Simulation summary

[SevenNet-0 (machine-learned potential)] triclinic SiCO4 (space group P1, triclinic): shear sound speed (polycrystalline) = 3.932 km/s, Debye temperature derived from elastic moduli = 562.9 K
[EAM (force field)] orthorhombic Al6Ag6WMoTi2 (space group Fmmm, orthorhombic): shear sound speed (polycrystalline) = 1.905 km/s, Debye temperature derived from elastic moduli = 247.9 K
[PBEsol] BeZn3SeTe3 (space group Cm): shear sound speed (polycrystalline) = 2.220 km/s, Debye temperature derived from elastic moduli = 252.2 K
[r2SCAN] orthorhombic Ag3ZnCd6Sr (space group Amm2, orthorhombic): shear sound speed (polycrystalline) = 1.225 km/s, Debye temperature derived from elastic moduli = 147.4 K